DFT results

wurtzite ZnO (P63mc), N on O's site / r2SCAN with HSE06 band edges (remark: such peaks were too low in GaN; this method missed its lab check on levels) / emission peak if radiative (hole capture at charge -1): 1.15 eV
zinc-blende GaAs (F-43m, cubic), Cr substituting for Ga / r2SCAN with HSE06 band edges (remark: such peaks were too low in GaN; this method missed its lab check on levels) / emission peak if radiative (hole capture at charge -1): 0.69 eV
hafnon (HfSiO4), Zn substituting for Hf / r2SCAN with HSE06 band edges + a polaron self-interaction correction (remark: a charge may not be stable; such peaks were too low in GaN) / emission peak if radiative (electron capture at charge -1): 4.44 eV
monoclinic Al7 N8 Sc1 (Cm, monoclinic), Ti substituting for Al, alloy with ordered site occupancy, 2a crystallographic site with 4 adjacent nitrogen atoms, 1.91 Å away on average / r2SCAN with HSE06 band edges (remark: such peaks were too low in GaN; this method missed its lab check on levels) / emission peak if radiative (hole capture at charge 0): 2.96 eV
trigonal YOF, As substituting for Y / r2SCAN with HSE06 band edges (remark: such peaks were too low in GaN) / emission peak if radiative (electron capture at charge +2): 1.64 eV
Dy2O3 (Ia-3), N on O's site / r2SCAN with HSE06 band edges (remark: such peaks were too low in GaN; this method missed its lab check on levels) / emission peak if radiative (electron capture at charge 0): 2.09 eV
zinc-blende InP, Pd substituting for In / r2SCAN+rVV10 with HSE06 band edges (remark: such peaks were too low in GaN) / emission peak if radiative (hole capture at charge -1): 0.64 eV
hexagonal La2O3, Ru substituting for La / r2SCAN with HSE06 band edges (remark: such peaks were too low in GaN) / emission peak if radiative (electron capture at charge +2): 2.08 eV
2H-WS2, interstitial Si atom / r2SCAN+rVV10 with HSE06 band edges (remark: a lower state may be missing; such peaks were too low in GaN) / emission peak if radiative (hole capture at charge +1): 0.81 eV
ζ-Nb2O5, interstitial Ru atom / r2SCAN with HSE06 band edges (remark: a lower state may be missing; an unsure finite-size correction; a charge may not be stable; such peaks were too low in GaN) / emission peak if radiative (electron capture at charge +4): 1.42 eV
cubic C (Fd-3m, cubic), substitutional Al atom / r2SCAN with HSE06 band edges (remark: such peaks were too low in GaN; this method missed its lab check on levels) / emission peak if radiative (electron capture at charge 0): 3.94 eV
sinoite (Si2ON2), Er substituting for Si / r2SCAN with HSE06 band edges + a polaron self-interaction correction (remark: such peaks were too low in GaN; this method missed its lab check on levels) / emission peak if radiative (electron capture at charge 0): 3.79 eV
LiNbO3-type LiTaO3, Si substituting for O / r2SCAN with HSE06 band edges (remark: an unsure finite-size correction; such peaks were too low in GaN) / emission peak if radiative (hole capture at charge +4): 2.19 eV
ZnTe (F-43m), B on Te's site / r2SCAN+rVV10 with HSE06 band edges (remark: such peaks were too low in GaN) / emission peak if radiative (electron capture at charge -1): 1.17 eV
rhombohedral O6 Pb2 Ti1 Zr1 (R3m, rhombohedral), interstitial Ru atom / r2SCAN with HSE06 band edges (remark: a lower state may be missing; such peaks were too low in GaN) / emission peak if radiative (hole capture at charge +1): 1.61 eV
zircon-type ZrSiO4, H substituting for O / r2SCAN with HSE06 band edges (remark: the carriers may be the host's own; such peaks were too low in GaN; this method missed its lab check on levels) / emission peak if radiative (hole capture at charge -1): 3.30 eV
AlSb (F-43m), interstitial Ru / r2SCAN+rVV10 with HSE06 band edges (remark: a lower state may be missing; such peaks were too low in GaN) / emission peak if radiative (electron capture at charge +1): 1.18 eV
orthorhombic O2 Zr1 (Pca21, orthorhombic), Rh substituting for Zr / r2SCAN with HSE06 band edges (remark: such peaks were too low in GaN) / emission peak if radiative (electron capture at charge 0): 2.56 eV
zinc-blende AlAs, interstitial Si atom / r2SCAN with HSE06 band edges (remark: a lower state may be missing; a charge may not be stable; such peaks were too low in GaN) / emission peak if radiative (hole capture at charge +1): 0.89 eV
2H-MoTe2 (P63/mmc, hexagonal), H substituting for Te / r2SCAN+rVV10 with HSE06 band edges (remark: such peaks were too low in GaN; this method missed its lab check on levels) / emission peak if radiative (electron capture at charge +1): 0.59 eV
molybdenite (MoS2) (P63/mmc, hexagonal), Hf substituting for Mo / r2SCAN+rVV10 with HSE06 band edges (remark: such peaks were too low in GaN) / emission peak if radiative (hole capture at charge -2): 0.78 eV
trigonal Te, interstitial Ru atom / r2SCAN+rVV10 with HSE06 band edges (remark: an unsure finite-size correction; a lower state may be missing; a charge may not be stable; such peaks were too low in GaN; this method missed its lab check on levels) / emission peak if radiative (hole capture at charge 0): 0.32 eV
Y3Al5O12 garnet, B substituting for O / r2SCAN with HSE06 band edges (remark: an unsure finite-size correction; such peaks were too low in GaN) / emission peak if radiative (hole capture at charge +2): 2.21 eV
B-Ta2O5 (C2/c, monoclinic), interstitial Ti atom / r2SCAN with HSE06 band edges (remark: a lower state may be missing; such peaks were too low in GaN) / emission peak if radiative (hole capture at charge +3): 2.49 eV